{"compound": "orthorhombic K2CdO2(100) slab", "space_group": "Pbcn", "method": "r2SCAN", "surface formation energy [J m-2]": 0.4}
{"compound": "cubic Ag3Bi4O12(310) slab", "space_group": "Im-3", "method": "r2SCAN+rVV10", "surface formation energy [J m-2]": 1.0}
{"compound": "orthorhombic InAlN2(110) slab", "space_group": "Pmc21", "method": "r2SCAN", "surface formation energy [J m-2]": 1.7}
{"compound": "rock-salt cadmium(II) sulfide(311) slab", "method": "r2SCAN+rVV10", "surface formation energy [J m-2]": 0.7}
{"compound": "Pb2TeO5", "space_group": "C2/c", "system": "(10-1) surface", "method": "r2SCAN", "surface formation energy [J m-2]": 0.5}
{"compound": "ZnHPO4·H2O", "space_group": "P-1", "system": "(010) surface", "method": "r2SCAN+rVV10", "surface formation energy [J m-2]": 0.5}
{"compound": "trigonal Cd5Se4S(10-10) slab", "space_group": "P3m1", "method": "r2SCAN+rVV10", "surface formation energy [J m-2]": 0.5}
{"compound": "Zn2Si2As3P", "space_group": "C2", "system": "(001) surface", "method": "r2SCAN+rVV10", "surface formation energy [J m-2]": 1.0}
{"compound": "tetragonal CaSc4Au5(111) slab", "space_group": "P4/mmm", "method": "r2SCAN", "surface formation energy [J m-2]": 1.2}
{"compound": "Ti3Al2", "space_group": "I4/mmm", "system": "(110) surface", "method": "r2SCAN", "surface formation energy [J m-2]": 1.8}
{"compound": "tetragonal Fe2BiO(213) slab", "space_group": "I41/amd", "method": "r2SCAN", "surface formation energy [J m-2]": 0.4}
{"compound": "hexagonal CaCuGe(11-22) slab", "space_group": "P-6m2", "method": "r2SCAN", "surface formation energy [J m-2]": 0.9}